First-principles data

[HSE06 ΔSCF on r2SCAN geometries] amorphous InGaZnO4, In atom (with a share of the trapped electrons; neighbours O at 2.11, 2.26, 2.26 and 2.30 Å; nearest metal Zn at 2.55 Å; 1.87 Å from the defect) at an O vacancy holding one H (charge -1; as H on metal; the missing O was bonded to 3 In and 1 Zn; nearest metals Zn at 1.6 Å, In at 1.9 Å, In at 2.4 Å, In at 2.4 Å and Ga at 3.5 Å) (remark: not checked against measurements; a learned potential made the glass; metals trap two of the electrons, and in HSE06 such forms are almost never as stable as charge +1; without the cell's charged background, about 0.2 eV higher per unit of positive charge): EB(In 3d) − ⟨EB(In 3d, defect-free film)⟩ = -0.53 eV
[r2SCAN ΔSCF] amorphous In-Ga-Zn oxide (In:Ga:Zn = 1:4:1), In atom (neighbours O at 2.06, 2.11, 2.14, 2.20, 2.28 and 2.62 Å; nearest metal Ga at 3.01 Å), defect-free, quenched sample 2 (remark: not checked against measurements; a learned potential made the glass): EB(In 3d) − ⟨EB(In 3d, defect-free film)⟩ = -0.45 eV
[LAK ΔSCF on r2SCAN geometries] non-crystalline In–Ga–Zn oxide with [In]:[Ga]:[Zn] = 4:1:1, metal with a share of the trapped electrons at interstitial H (charge -1; with two electrons trapped on metals) (remark: not checked against measurements; a learned potential made the glass; without the cell's charged background, about 0.2 eV higher per unit of positive charge; some sites may ionize in a larger cell; some sites aren't minima in HSE06; most sites include a lasting rearrangement of the glass; most sites are probably less stable than at charge +1): In 3d core-level shift (CLS) averaged over 23 In sites and referenced to the mean In binding energy in the defect-free film = -0.36 eV, lowest In 3d chemical shift from the mean indium binding energy in the defect-free film (23 sites where the atom is indium) = -0.77 eV, highest In 3d core-level shift among 23 In sites, relative to the mean In 3d binding energy of the defect-free film = 0.18 eV, average In 3d binding energy shift of the 4 In atoms coordinated by 3 O, with respect to the In average in the defect-free film = -0.18 eV, average In 3d binding energy shift of the 15 In atoms coordinated by 4 O, with respect to the In average in the defect-free film = -0.40 eV, average In 3d binding energy shift of the 4 In atoms coordinated by 5 O, with respect to the In average in the defect-free film = -0.38 eV
[HSE06 ΔSCF on r2SCAN geometries] non-crystalline In–Ga–Zn oxide with [In]:[Ga]:[Zn] = 5:1:3, In atom (neighbours O at 2.10, 2.12, 2.13, 2.13 and 2.17 Å; nearest metal Zn at 2.94 Å; 2.32 Å from the defect) at an O vacancy (charge +2; the missing O was bonded to 2 In, 1 Ga and 1 Zn; nearest metals In at 2.3 Å, In at 2.3 Å, Zn at 2.5 Å, Ga at 2.9 Å and In at 3.3 Å) (remark: not checked against measurements; a learned potential made the glass; the structure isn't a minimum in HSE06; includes a lasting rearrangement of the glass; without the cell's charged background, about 0.2 eV higher per unit of positive charge): EB(In 3d) − ⟨EB(In 3d, defect-free film)⟩ = 0.36 eV
[LAK ΔSCF on r2SCAN geometries] non-crystalline In–Ga–Zn oxide with [In]:[Ga]:[Zn] = 2:1:1, In atom (neighbours O at 2.02, 2.02, 2.13, 2.15 and 2.17 Å; nearest metal Zn at 3.08 Å; 2.52 Å from the defect) at interstitial H (charge +1; as a hydroxyl; nearest metals In at 2.4 Å, In at 2.5 Å, Ga at 2.6 Å, In at 2.8 Å and In at 3.0 Å) (remark: not checked against measurements; a learned potential made the glass; without the cell's charged background, about 0.2 eV higher per unit of positive charge): EB(In 3d) − ⟨EB(In 3d, defect-free film)⟩ = -0.17 eV
[HSE06 ΔSCF on r2SCAN geometries] CuAu-I ordered InGaAs2 (space group P-4m2), interstitial H, In and Ga in alternate (001) planes (the real alloy is mostly random), charge +1, atom: In with 4 As at 2.61 to 2.65 Å, 4.2 Å from the defect (remark: such values missed their lab check, which had only other elements; one k-point can split like atoms by about 0.3 eV): In 3d core-level shift relative to the perfect crystal = 0.26 eV
[r2SCAN ΔSCF on HSE06 geometries] amorphous SiO2/amorphous InGaZnO4 heterostructure, In atom (bonded to 5 O at 2.03 to 2.27 Å; 4.1 Å into the amorphous InGaZnO4 from the interface) in a stack (remark: atoms' shifts narrowly missed their lab check; one small model of the interface): In 3d binding energy shift relative to the average inside the amorphous InGaZnO4 = 0.13 eV
[LAK ΔSCF on r2SCAN geometries] non-crystalline In–Ga–Zn oxide with [In]:[Ga]:[Zn] = 5:1:6, In atom (with a share of the trapped electrons; neighbours O at 2.09, 2.25 and 2.32 Å; H at 2.21 Å; nearest metal In at 2.88 Å; 1.92 Å from the defect) at an O vacancy holding one H (charge -1; as H on metal; the missing O was bonded to 3 In; nearest metals In at 1.9 Å, In at 2.2 Å, In at 2.4 Å, In at 2.5 Å and Ga at 3.6 Å) (remark: not checked against measurements; a learned potential made the glass; it may ionize in a larger cell; metals trap two of the electrons, and in HSE06 such forms are almost never as stable as charge +1; includes a lasting rearrangement of the glass; without the cell's charged background, about 0.2 eV higher per unit of positive charge): EB(In 3d) − ⟨EB(In 3d, defect-free film)⟩ = -0.11 eV
[HSE06 ΔSCF on r2SCAN geometries] non-crystalline In–Ga–Zn oxide with [In]:[Ga]:[Zn] = 3:1:1, In atom (neighbours O at 2.07, 2.10, 2.11, 2.11 and 2.22 Å; nearest metal Ga at 3.18 Å), sample 2, generated by quenching, no defect introduced (remark: not checked against measurements; a learned potential made the glass): EB(In 3d) − ⟨EB(In 3d, defect-free film)⟩ = -0.04 eV
[HSE06 ΔSCF on r2SCAN geometries] non-crystalline In–Ga–Zn oxide with [In]:[Ga]:[Zn] = 3:1:2, In atom (with a share of the trapped electrons; neighbours O at 2.11, 2.22, 2.23 and 2.41 Å; nearest metal In at 2.84 Å; 5.45 Å from the defect) at interstitial H (charge -1; as a hydroxyl; nearest metals Ga at 2.4 Å, In at 2.6 Å, Zn at 2.7 Å, In at 2.7 Å and In at 2.9 Å) (remark: not checked against measurements; a learned potential made the glass; metals trap two of the electrons, and in HSE06 such forms are almost never as stable as charge +1; includes a lasting rearrangement of the glass; without the cell's charged background, about 0.2 eV higher per unit of positive charge): EB(In 3d) − ⟨EB(In 3d, defect-free film)⟩ = -0.08 eV
[r2SCAN ΔSCF] non-crystalline In–Ga–Zn oxide with [In]:[Ga]:[Zn] = 4:2:3, In atom (with a share of the trapped electrons; neighbours O at 2.13, 2.23, 2.25 and 2.27 Å; nearest metal Zn at 2.78 Å; 1.54 Å from the defect) at an O vacancy holding one H (charge -1; as H on metal; the missing O was bonded to 2 In and 2 Ga; nearest metals In at 1.5 Å, Zn at 1.7 Å, In at 2.3 Å, Ga at 2.8 Å and Ga at 3.7 Å) (remark: not checked against measurements; a learned potential made the glass; metals trap two of the electrons, and in HSE06 such forms are almost never as stable as charge +1; without the cell's charged background, about 0.2 eV higher per unit of positive charge): EB(In 3d) − ⟨EB(In 3d, defect-free film)⟩ = 0.06 eV
[r2SCAN ΔSCF] amorphous In2O3, In atom (neighbours O at 2.08, 2.14, 2.18, 2.22, 2.31 and 2.37 Å; nearest metal In at 3.32 Å), sample 1, generated by quenching, no defect introduced (remark: not checked against measurements; a learned potential made the glass): EB(In 3d) − ⟨EB(In 3d, defect-free film)⟩ = -0.02 eV
[LAK ΔSCF on r2SCAN geometries] indium zinc oxide (amorphous, 5 In per 1 Zn), In atom (with a share of the trapped electrons; neighbours O at 2.13, 2.25, 2.26 and 2.40 Å; nearest metal In at 2.89 Å; 1.94 Å from the defect) at an O vacancy holding one H (charge -1; as H on metal; the missing O was bonded to 3 In; nearest metals In at 1.9 Å, In at 2.0 Å, In at 2.4 Å, In at 2.7 Å and Zn at 4.0 Å) (remark: not checked against measurements; a learned potential made the glass; the structure isn't a minimum in HSE06; it may ionize in a larger cell; metals trap two of the electrons, and in HSE06 such forms are almost never as stable as charge +1; without the cell's charged background, about 0.2 eV higher per unit of positive charge): EB(In 3d) − ⟨EB(In 3d, defect-free film)⟩ = -0.41 eV
[r2SCAN ΔSCF] amorphous In-Ga oxide (In:Ga = 2:1), In atom (neighbours O at 2.11, 2.17, 2.23, 2.26, 2.38 and 2.61 Å; H at 1.86 Å; nearest metal Ga at 3.00 Å; 1.86 Å from the defect) at an O vacancy holding one H (charge -1; as H on metal; the missing O was bonded to 2 In and 1 Ga; nearest metals In at 1.4 Å, In at 1.9 Å, Ga at 2.2 Å, In at 3.4 Å and In at 3.4 Å) (remark: not checked against measurements; a learned potential made the glass; metals trap two of the electrons, and in HSE06 such forms are almost never as stable as charge +1; without the cell's charged background, about 0.2 eV higher per unit of positive charge): EB(In 3d) − ⟨EB(In 3d, defect-free film)⟩ = -0.42 eV
[HSE06 ΔSCF on r2SCAN geometries] amorphous In-Ga-Zn oxide (In:Ga:Zn = 1:1:4), In atom (with a share of the trapped electrons; neighbours O at 2.14 and 2.20 Å; nearest metal Zn at 2.62 Å; 3.81 Å from the defect) at an O vacancy holding one H (charge -1; as H on metal; the missing O was bonded to 1 Ga and 2 Zn; nearest metals Ga at 1.9 Å, Zn at 2.0 Å, Zn at 2.5 Å, Zn at 3.5 Å and Zn at 3.6 Å) (remark: not checked against measurements; a learned potential made the glass; metals trap two of the electrons, and in HSE06 such forms are almost never as stable as charge +1; includes a lasting rearrangement of the glass; without the cell's charged background, about 0.2 eV higher per unit of positive charge): EB(In 3d) − ⟨EB(In 3d, defect-free film)⟩ = -0.02 eV
[r2SCAN ΔSCF] zinc-blende InP (space group F-43m), vacancy of In next to a vacancy of P, charge -2, atom: In with 4 P at 2.52 to 2.59 Å, 4.0 Å from the defect (remark: such values missed their lab check, which had only other elements; one k-point can split like atoms by about 0.3 eV): In 3d core-level shift relative to the perfect crystal = -0.72 eV, initial-state contribution to the In 3d core-level shift relative to the perfect crystal = -0.70 eV, core-hole screening component of the indium 3d XPS chemical shift vs. the defect-free crystal = -0.02 eV
[r2SCAN ΔSCF] indium zinc oxide (amorphous, 1 In per 1 Zn), In atom (neighbours O at 2.11, 2.16, 2.20, 2.27 and 2.36 Å; H at 1.96 Å; nearest metal Zn at 3.38 Å; 1.96 Å from the defect) at an O vacancy holding two H (charge +2; as one H on metal and a hydroxyl; the missing O was bonded to 4 In; nearest metals In at 2.0 Å, In at 2.1 Å, In at 2.4 Å, In at 2.6 Å and In at 3.5 Å) (remark: not checked against measurements; a learned potential made the glass; without the cell's charged background, about 0.2 eV higher per unit of positive charge): EB(In 3d) − ⟨EB(In 3d, defect-free film)⟩ = 0.00 eV
[HSE06 ΔSCF on r2SCAN geometries] amorphous In-Zn oxide (In:Zn = 1:3), In atom (with a share of the trapped electrons; neighbours O at 2.14, 2.19 and 2.20 Å; nearest metal Zn at 2.86 Å; 1.7 Å from the defect) at an O vacancy (charge 0; the missing O was bonded to 1 In and 3 Zn; nearest metals In at 1.7 Å, Zn at 1.8 Å, Zn at 1.9 Å, Zn at 2.3 Å and Zn at 3.4 Å) (remark: not checked against measurements; a learned potential made the glass): EB(In 3d) − ⟨EB(In 3d, defect-free film)⟩ = -0.42 eV
[LAK ΔSCF on r2SCAN geometries] amorphous In-Ga oxide (In:Ga = 3:1), In atom (with a share of the trapped electrons; neighbours O at 2.10, 2.14, 2.19, 2.21 and 2.32 Å; nearest metal In at 3.00 Å; 2.23 Å from the defect) at an O vacancy (charge 0; the missing O was bonded to 3 In; nearest metals In at 1.8 Å, In at 2.2 Å, In at 2.3 Å, In at 2.8 Å and Ga at 3.8 Å) (remark: not checked against measurements; a learned potential made the glass): EB(In 3d) − ⟨EB(In 3d, defect-free film)⟩ = -0.35 eV
[r2SCAN ΔSCF] indium gallium oxide (amorphous, 1 In per 1 Ga), In atom (with a share of the trapped electrons; neighbours O at 2.15, 2.23, 2.31, 2.48, 2.56 and 2.58 Å; nearest metal In at 2.87 Å; 3.04 Å from the defect) at interstitial H (charge -1; as a hydroxyl; nearest metals In at 2.7 Å, In at 2.7 Å, Ga at 2.9 Å, In at 3.0 Å and In at 3.0 Å) (remark: not checked against measurements; a learned potential made the glass; metals trap two of the electrons, and in HSE06 such forms are almost never as stable as charge +1; without the cell's charged background, about 0.2 eV higher per unit of positive charge): EB(In 3d) − ⟨EB(In 3d, defect-free film)⟩ = -0.39 eV